Calculated properties

crystal & space group & system & functional & remark & result \\
\hline
inward diffusion of N at the Ta(110) surface & - & 1.6 N atoms/nm², from its most stable site on the surface to that up to 2.15 Å deep & rev-vdW-DF2 + harmonic transition-state theory & - & log₁₀ rate constant (s⁻¹) at 200 °C -2.2; log₁₀ rate constant (s⁻¹) at 300 °C 0.4; log₁₀ rate constant (s⁻¹) at 400 °C 2.3 \\
TiAl & P4/mmm & S trapped at a vacancy of Ti, S next to 4 Ti and 8 Al, including the vacancy's formation, S taken from S2 gas, removed Ti referred to the pure element & r²SCAN+rVV10 on rescaled r²SCAN geometries & not checked against measurements; run without spin, though r2SCAN would give the crystal moments & solution energy E_sol excluding zero-point energy -0.51 eV; solution energy E_sol with r²SCAN ZPE -0.50 eV \\
amorphous-phase InGaZnO4 & - & O atom (bonded to 2 In and 2 Zn; 3.84 Å from the defect) at an O vacancy holding one H (charge +1; as H on metal; the missing O was bonded to 1 In, 1 Ga and 2 Zn; nearest metals Ga at 1.9 Å, In at 2.3 Å, Zn at 2.6 Å, Zn at 3.1 Å and In at 3.6 Å) & r2SCAN & such values missed their lab check; a learned potential made the glass; includes a lasting rearrangement of the glass & oxygen-17 quadrupolar coupling C_Q 2.68 MHz; electric field gradient asymmetry parameter 0.09 \\
bare (111)-oriented copper surface & - & C atom (bonded to 3 H and C) of intact adsorbed acetic acid, adsorbed at an areal density of 1.14/nm² & r²SCAN ΔSCF on r²SCAN+rVV10 geometries & not checked against measurements & initial-state part of the C 1s XPS chemical shift relative to carbon with 3 H and one C as bonded neighbors in AcOH vapor (work function of the surface before adsorption added) 1.10 eV \\